Ti3SiC2 (P63/mmc, hexagonal)
functional: r²SCAN
formation energy: -0.93 eV/atom

Fe5Ni (P-3m1)
functional: r²SCAN
formation energy: -0.04 eV/atom